Computed values

| crystal | symmetry | system | functional | remark | result |
|---|---|---|---|---|---|
| CuZnOS | P3m1 | (11-20) surface, 6.6 Å film | PBEsol | - | γ_surf 0.59 J m-2 |
| Hf6CuTe2 | P-62m | - | MACE-MPA-0 (machine-learned potential) | - | formation energy from the elements -0.33 eV/atom |
| tetragonal intermetallic Sr6InAl | I4/mmm | (100) slab, 5.7 Å slab | HSE06 | - | workfunction 2.67 eV |
| hexagonal molybdenum indium sulfide (Mo3InS3) | P6_3/m | - | r2SCAN | - | average volume per atom 20.8 Å^3/atom |
| Bi2Sb4Se4Te5 | Cm | sheet, 1 layer | N12 | doubtful | electron affinity χ 4.26 eV |
| orthorhombic palladium lead arsenide (Pd7PbAs2) | Fmmm | - | PBEsol | - | average volume per atom 16.4 Å^3/atom |
| trigonal intermetallic Ba2Ag3In6 | P31m | neutral antisite indium on the barium sublattice (InBa), 33-atom cell, chemical potentials of the pure elements | r2SCAN | - | defect formation enthalpy ΔH_f 2.52 eV |
| orthorhombic silver cobalt chloride (AgCoCl3) | Cmc2_1 | two-dimensional structure, 1 layer thick | HISS | not the ground state | net spin moment 0.60 μB per atom |
| trigonal intermetallic BaMgAu | P31m | neutral interstitial magnesium (Mg_i), 27-atom cell, chemical potentials of the pure elements | PBEsol | - | defect formation enthalpy ΔH_f 1.62 eV |
| Sc4Te3Se | C2/m | - | PET-MAD-S 1.6 (machine-learned potential) | - | incompressibility 69 GPa |
| hexagonal intermetallic Y2RuFe3 | P6_3/mmc | - | PBEsol | - | net spin moment 0.78 μB per atom |
| monoclinic Sb4SeTe5 | Cm | sulfur on the tellurium site (STe) (site 3 of 5), on 1 of 15 sublattice sites | rVV10 | doubtful | ΔE_sub -0.28 eV |
| hexagonal intermetallic LuPtSn | P-62m | (10-10) slab, 6.4 Å slab | PBEsol | - | DOS near E_F (about ±0.2 eV) 0.661 states/eV per atom |
| K2NiF4-type Ca2SiO4 | I4/mmm | bismuth on the calcium site (BiCa), on 1 of 18 sublattice sites | r2SCAN | - | unit-cell parameter a 3.580 Å; cell length c 11.70 Å; mean dopant–neighbour distance over the 9 closest atoms 2.607 Å; change in average atomic volume 1.284 % |
| orthorhombic vanadium tungsten silicide (VW4Si10) | Fmmm | neutral vacant silicon site (Va_Si) (next to 5 Si, 1 V and 4 W), 45-atom cell, chemical potentials of the pure elements | HSE06 | doubtful: it includes the strain energy of another functional's geometry | defect formation enthalpy ΔH_f 3.37 eV |
| cubic BaCaRuAlO6 | F-43m | - | PBEsol | not the ground state | average volume per atom 11.5 Å^3/atom |
| tetragonal magnesium yttrium scandium oxide (MgYSc2O) | P4/mmm | neutral interstitial scandium (Sc_i), 30-atom supercell | r2SCAN | - | largest displacement of a host atom 1.154 Å |
| ZrPd9Sb2 | P4/mmm | neutral Zr-on-Sb antisite, 24-atom cell, from the pure elements | HSE06 | doubtful: it includes the strain energy of another functional's geometry | defect formation enthalpy ΔH_f -1.72 eV |
| cubic intermetallic ScAu2Zn | Fm-3m | - | HSE06 | - | DOS near E_F (about ±0.2 eV) 0.398 states/eV per atom; ⟨v_F⟩ 8.879 10⁵ m/s |
| WPt6Cu | P4/mmm | Co substituting for Pt (next to 4 Cu and 8 Pt), 1 in 24 | r2SCAN | doubtful | ΔE_sub 0.26 eV |
| monoclinic FrAgSnCl4F2 | C2 | - | PBEsol | - | m_h* (harmonic average over directions) 3.067 mₑ; VRH shear modulus G 4.05 GPa; E_Hill 10.64 GPa; highest Gamma-point phonon wavenumber of the calculated cell 518.1 cm^-1; ν (Hill average) 0.314; isotropic aggregate V_P 1.943 km/s |
| Mn3Si4 | I4/mmm | (001) surface, 9.2 Å film | PBEsol | - | γ_surf 2.53 J m-2 |
| Y2C3N6 | C2/m | - | r2SCAN | - | formation energy from the elements -1.01 eV/atom |
| tetragonal intermetallic Zr4Ag | I4/mmm | (101) slab, 9.4 Å slab | HSE06 | - | DOS near E_F (about ±0.2 eV) 0.835 states/eV per atom |